DFT results

1. trigonal HfZr₃Se₆Te₂ (P3m1), neutral native Se interstitial (Seᵢ), 36-atom supercell: r2SCAN electronic density of states near the Fermi level (within about 0.4 eV) 0.220 states/eV per atom
2. orthorhombic Ta₅WMo₆ (Immm): r2SCAN electronic density of states near the Fermi level (within about 0.4 eV) 0.601 states/eV per atom
3. monoclinic NiAg₂CuO₄ (P2/m): WC electronic density of states near the Fermi level (within about 0.4 eV) 0.660 states/eV per atom, spin polarization ratio near the Fermi energy 11.33 %, largest local magnetic moment (spin contribution) 0.291 μB
4. trigonal PtSSe (P3m1), P incorporated on the S sublattice (P_S) (site 3 of 4), dopant: P, 8.33%: r²SCAN+rVV10 electronic density of states near the Fermi level (within about 0.4 eV) 0.143 states/eV per atom